First-principles data

optPBE-vdW gives the iron selenide Fe₃Se in Cmcm, orthorhombic (remark: doubtful: it relaxed to a cell whose proportions differ from the given one's by over 8%) a computed energy band gap of 0.0 eV. GW (G₀W₀@HSE06) predicts that the rubidium beryllium oxide Rb₂BeO₂ in I4/mmm, tetragonal (at the lattice parameters of K₂BeO₂) has a computed energy band gap of 5.6 eV. evGW0@PBEsol predicts that Sc2InN3 in P-3m1 (at 4 GPa) has a computed energy band gap of 2.3 eV. mBEEF gives CaScS2 in P63/mmc (on the lattice of CaYS2) a computed energy band gap of 0.0 eV. hybrid DFT (HSE06) gives tetragonal zircon BiVO4 in I41/amd (+2.25% biaxial strain in the (001) plane) a computed energy band gap of 4.1 eV. DFT (LDA) gives the potassium aluminum niobium oxide KAl₂NbO₆ in C2/m, monoclinic a computed energy band gap of 3.2 eV. hybrid DFT (HSE06) gives SnSi₅P₈ in Pm, monoclinic (remark: doubtful: the cells may differ in a second way, such as a distortion that only some of them made, so their differences needn't come from the stated change) a computed energy band gap of 0.6 eV. WC predicts that intermetallic MgSrRh₄ in F4̄3m, cubic has a computed energy band gap of 0.0 eV. hybrid DFT (HSE06) gives HfScCu in P4/mmm a computed energy band gap of 0.0 eV. DFT (r2SCAN) predicts that Na2ScInBr6 in R3 has a computed energy band gap of 2.5 eV. HSE12s predicts that intermetallic Ta₂V₃Fe in R3̄m, rhombohedral has a computed energy band gap of 0.0 eV. DFT-PBEsol predicts that intermetallic Hf₂MnPd in Fm3̄m, cubic has a computed energy band gap of 0.0 eV. DFT-PBEsol gives Zr3TiTa4Si4 in Amm2 (remark: doubtful: it relaxed to a cell whose proportions differ from the given one's by over 8%) a computed energy band gap of 0.0 eV. sX-LDA gives BaHBrCl in Pm, monoclinic (ε_biax = +1% in the (001) plane, all other strains zero) a computed energy band gap of 5.7 eV. TASK gives HfSnPtSe6 in R3 (at 4.5 GPa) a computed energy band gap of 0.7 eV. vdW-DF-C09 gives beta-Al2TiO5 in Cmcm (-2% uniaxial strain along [001]) a computed energy band gap of 3.0 eV.